Calculated properties

HI adsorbed on Si(111), with one H on each top Si atom, coverage 0.87 per nm², intact / r²SCAN+rVV10 / nearest nonbonded approach of adsorbate H to surface H 2.01 Å / largest I-H bond length change, adsorbed minus free molecule 0.007 Å
atomic H adsorbed on amorphous SiO2 with 4.1 Si-CH3 per nm², surface concentration 0.69E14 cm-2 / r²SCAN+rVV10 (remark: one small patch, and a learned potential made the glass; at best metastable, as a reacted form is lower in r2SCAN+rVV10) / nearest nonbonded approach of adsorbate H to surface H 2.40 Å
SiH(NMe2)3 adsorbed on amorphous Si3N4 with 4.3 NH2 and 4.3 NH per nm², coverage 0.86 per nm², intact / r²SCAN+rVV10 (remark: one small patch, and a learned potential made the glass; the surface is metastable, as it has a lower form) / nearest nonbonded approach of adsorbate H to surface H 2.08 Å